Task: estimate the r²SCAN+rVV10 result for an Ir-on-As substitution in monoclinic As2Se3 (4e position, CN = 3 (Se), average neighbour distance 2.43 Å).
Answer: net atomic charge of Ir from Bader analysis, defect charge state 0 0.19 e, net atomic charge of Ir from Bader analysis, defect charge state -2 0.02 e and net atomic charge of Ir from Bader analysis, defect charge state -3 -0.04 e

Task: estimate the r²SCAN result for an O atom (neighbours Zn at 1.94 Å (which has 3 O), Zn at 2.03 Å (4 O), In at 2.19 Å (6 O), In at 2.28 Å (6 O); 2.77 Å from the defect) at an O vacancy holding one H (charge -1; as H on metal; the missing O was bonded to 4 Zn; nearest metals Zn at 1.8 Å, Zn at 1.8 Å, Zn at 2.0 Å, Zn at 2.1 Å and Zn at 2.9 Å) in amorphous oxide of In and Zn in the atomic ratio 1:2 (remark: such values missed their lab check; a learned potential made the glass; it may ionize in a larger cell; metals trap two of the electrons, and in HSE06 such forms are almost never as stable as charge +1).
Answer: ¹⁷O quadrupolar coupling constant C_Q 2.47 MHz and electric field gradient asymmetry parameter 0.60

Q: What does r²SCAN on HSE06 geometries give for a complex of a Zr-on-Hf substitution and a La-on-Hf substitution in monoclinic HfO2 (charge 0, spin 1/2, about C1 symmetry, nucleus: La with 7 O at 2.24 to 2.44 Å, part of the defect, 2.36 Å from the atom with the most spin)?
A: The Voronoi spin population of the atom is 0.025 electrons.

Q: What does HSE06 give for a near-interface Ga dangling bond (three N neighbours) with an extra H, Si3N4 on polar-face GaN (0.6 Å from the Si3N4/Ga-face GaN(0001) interface (interface 1), on the GaN side) (remark: one site in one model; a lower structure may be missing; not checked against measurements)?
A: The H binding energy Eb (free-atom reference, positive if bound, EF at GaN midgap) is 2.37 eV.

Task: estimate the ωB97M-V/SMD//B3LYP-D4 result for intermediate 1 for H3O⁺-assisted hydrolytic cleavage of the Si-N bond of Si(NH2)2(OH)-NHSiH3 (Si₃N₄ model cluster) in aqueous solution (1 further explicit water, etchant at 1 mol/L, associative path; at this point: adduct).
Answer: WBI(Si–N_leaving) 0.75, charge of the central Si in Knizia's intrinsic atomic orbital scheme 1.77 e and q_IAO(leaving N) -1.20 e

Task: estimate the r²SCAN+rVV10 result for a Ge adatom on bare NiAl(110) (remark: this method missed its lab check on barriers).
Answer: Ea for hopping along the fast-diffusion direction 0.404 eV and activation energy for adatom hopping in the second easiest direction 0.589 eV

Task: estimate the GGA-PBEsol result for a random distribution of Cl on the Al sublattice of CuAl2 in I4/mcm, No. 140 (6.2 defects per 100 lattice sites, i.e. 9% of the Al sublattice) (remark: the lattice partly rebuilt itself on relaxing).
Answer: root-mean-square displacement of atoms from their ideal lattice positions 0.42 Å and largest principal strain against the perfect crystal at equal volume, in any cell, uncertain by up to 2 points 1.3 %

Q: What does rev-vdW-DF2//r²SCAN+rVV10 give for the reaction O-H* + Sn(NMe2)4 → O-Sn(NMe2)3* + HNMe2 (first ligand exchange) on germanium (100)-(2×1) surface passivated with one OH and one H per dimer, OH groups in a line on one side of the dimer row (surface cell area 1.28 nm²) (remark: r2SCAN+rVV10 missed its lab check on barriers)?
A: The transition-state energy relative to the adsorbed state is 0.05 eV, the transition-state energy relative to the separated reactants is -0.98 eV, the ΔE‡_rev (adsorbed products) is 0.35 eV and the ΔE‡_overall, largest rise from any state to a subsequent one, desorption step included is 0.33 eV.